{"compound": "orthorhombic Rb2CrO4 (dirubidium chromate)", "space_group": "Pnma", "method": "r2SCAN", "bulk modulus [GPa]": 28}
{"compound": "trigonal O6 Si1 Sr1 Te1(11-22) surface", "space_group": "P312", "method": "r2SCAN", "surface energy [J/m2]": 1.05}
{"compound": "tetragonal Co1 Ga1 Mn1", "space_group": "I4mm", "system": "treated as non-magnetic", "method": "r2SCAN", "density [g/cm³]": 8.99, "cohesive energy [eV/atom]": 3.39, "states at Fermi level [per eV per atom]": 1.29}
{"compound": "tetragonal Ag5 Au4", "space_group": "I4/mmm", "method": "r2SCAN", "bulk modulus [GPa]": 125}
{"compound": "orthorhombic Hg1 K2 Te2", "space_group": "Ibam", "method": "r2SCAN+rVV10", "volume [Å³/atom]": 37.6}
{"compound": "K3AlF6", "space_group": "Fm-3m", "method": "r2SCAN+rVV10", "calculated band gap [eV]": 7.43}
{"compound": "tetragonal Ag1 In1 S4 Si1", "space_group": "I-4", "method": "the study of doping limits (r2SCAN, against HSE06's band edges)", "n-type doping limit below the conduction-band bottom [eV]": 0.897}
{"compound": "monoclinic Cd1 Cu2 Se2 Sn1 Te2", "space_group": "C2", "method": "HSE06", "calculated band gap [eV]": 0.70}